{"formula": "molybdenite (MoS2)", "sg": "P6_3/mmc, hexagonal", "case": "point defect Ni_Mo", "xc": "DD-RSH-CAM", "remark": "a charge may not be stable; this method missed its lab check", "most positive thermodynamically stable charge state [e]": 0.00, "lowest stable charge state [e]": -4}
{"formula": "indium zinc oxide (amorphous, 1 In per 5 Zn)", "case": "Zn atom (bonded to 4 O; 2.90 Å from the defect) at an O vacancy holding one H (charge +1; as H on metal; the missing O was bonded to 4 Zn; nearest metals Zn at 1.8 Å, Zn at 1.8 Å, Zn at 2.4 Å, Zn at 2.9 Å and Zn at 3.1 Å)", "xc": "r2SCAN", "remark": "not checked against measurements; a learned potential made the glass; without the cell's charged background, about 0.2 eV higher per unit of positive charge; with the core hole its sign may differ", "Zn 1s XPS binding energy shift (initial-state approximation) referenced to the mean of all Zn sites in the defect-free film [eV]": -0.18, "defect-induced initial-state shift in the Zn 1s binding energy of the same atom [eV]": -0.44}
{"formula": "MoP", "sg": "P-6m2, hexagonal", "case": "H bound to the Mo vacancy, H coordinated by 2 Mo", "xc": "r2SCAN", "energy quantum of the softest of the three localised hydrogen vibrations with the host held fixed [meV]": 87, "energy quantum of the second-highest of the three localised hydrogen vibrations with the host held fixed [meV]": 145, "highest vibrational mode energy ħω of H (host atoms fixed) [meV]": 145}
{"formula": "the gas-phase reaction CF2CCHCCF → CFCCHCCF + F", "xc": "a collision-limit estimate on PBE0-D3(BJ) with Lindemann falloff", "remark": "not checked against measurements", "common logarithm of an upper bound to k in s⁻¹ at 300 °C, N2 bath gas at 100 Pa": -23.1}
{"formula": "amorphous Si3N4 with 4.3 NH2 and 4.3 NH per 100 Å² of surface", "case": "reaction Mo(CO)6 → MoC6O6(NH2)* (in which the surface's Si-N bond parts, with what it took from the surface in brackets) at a full inhibitor layer of pivalic acid (bound by tBuCOOH + NH2* → C5H9O2* + NH3; 3.4 per nm²), supercell area of 1.16 nm²", "xc": "HSE06-D3(BJ)//r2SCAN+rVV10", "remark": "not checked against measurements; from a constrained structure, not a true saddle; its edge-sharing tetrahedra may be unusually reactive; one patch of a glass that a learned potential made; the slab has a lower form", "TS energy relative to separated reactants [eV]": 4.82, "activation barrier from the adsorbed state [eV]": 5.22, "increase in TS energy caused by the inhibitor, relative to the uninhibited surface, each at its best site [eV]": 3.95}
{"formula": "monoclinic HfO2", "sg": "P21/c", "case": "Ir on Hf's site", "xc": "r2SCAN with HSE06 band edges", "remark": "such peaks were too low in GaN", "photoluminescence peak energy for radiative recombination of a conduction-band electron with the defect in charge state 0 [eV]": 2.22}
{"formula": "δ-Ni5Ga3", "case": "at the r2SCAN equilibrium geometry, lattice constants ordered c < a < b", "xc": "r2SCAN", "Sharvin conductance per unit area through the (111) plane [×10¹⁵ S/m²]": 0.582}
{"formula": "amorphous Al2O3 with 7.2 OH per nm²", "case": "tetrakis(dimethylamido)titanium adsorbed, 1.11 nm² cell, gas at 10 Pa", "xc": "transition-state theory on optB88-vdW//r2SCAN+rVV10", "remark": "not checked against measurements; one patch of a glass that a learned potential made; the slab has a lower form", "log10(θ) at adsorption-desorption equilibrium for the intact molecule, 250 °C, reactions ignored": -3.2}
{"formula": "gas-phase dissociative ionization e⁻ + Zr(SiH3)(OMe)3 → Zr(OMe)3 + SiH3⁺ + 2 e⁻", "xc": "PBE0-D3(BJ)//ωB97X-D3(BJ)", "remark": "not checked against measurements", "0 K thermochemical threshold energy [eV]": 10.83}
{"formula": "a-InGaZnO4:H_i", "case": "hydroxyl O bridging two Ga at 1.96 and 2.17 Å and one Zn at 2.16 Å, 1.71 Å between H and the next-closest O, defect in the -1 state", "xc": "r2SCAN", "remark": "a learned potential made the glass; this method's wavenumbers just missed their lab check", "calculated harmonic O-H stretch frequency [cm-1]": 3348, "R_O-H [Å]": 0.984, "q_Bader(H) [e]": 0.60}
{"formula": "O interstitial in amorphous In-Ga-Zn-O (In:Ga:Zn = 3:1:1)", "case": "at a site where it rests at charge 0 as a peroxide ion, with O bonded to Zn at 1.96 Å, In at 2.22 Å, In at 2.26 Å, and O bonded to Ga at 2.03 Å, Zn at 2.05 Å, In at 2.59 Å, Fermi level at the conduction band minimum, against ½O2", "xc": "HISS", "remark": "a learned potential made the glass; not checked against measurements, and a related check on crystals missed; a single hole may be bound too weakly; one site in one model; a lower form of another sort isn't counted", "E_form, charge state -1 [eV]": -0.25}
{"formula": "bare Ir(111)", "case": "C atom (bonded to 3 H and C) of intact adsorbed acetic acid, coverage 0.98 per nm²", "xc": "RPBE ΔSCF on r2SCAN+rVV10 geometries", "remark": "not checked against measurements; the hole is probably overscreened in this small cell; a charge-transfer final state, so the main line may lie higher", "C 1s XPS chemical shift vs. C bonded to 3 H and C in AcOH vapor with the adsorbate-free substrate's work function added [eV]": -0.38}